Computed values

DFT-r2SCAN run on Y₃Rh₂Ga₄ (C2/m) finished: field gradient Vzz (Rh) = 12.4 ×10²¹ V/m², field gradient's asymmetry (Rh) = 0.49
DFT-r2SCAN run on HfTa2Mo (P4/mmm) finished: formation energy = -0.03 eV/atom
r²SCAN shifted to the HSE06 gap run on Sr₃H₅Br (Cmcm) finished: onset of direct absorption at 1 per μm = 4.11 eV, computed onset above band gap = 0.74 eV, onset of direct absorption at 10 per μm = 4.32 eV, direct absorption at 589 nm = 0.00 per μm, efficiency of an ideal solar cell 0.5 μm thick by direct absorption = 0.1 %
r²SCAN+U shifted to the HSE06 gap run on Ba₂CeSbO₆ (C2/m) finished: onset of direct absorption at 1 per μm = 4.18 eV, computed onset above band gap = 0.95 eV, onset of direct absorption at 10 per μm = 7.01 eV, direct absorption at 589 nm = 0.00 per μm, efficiency of an ideal solar cell 0.5 μm thick by direct absorption = 0.2 %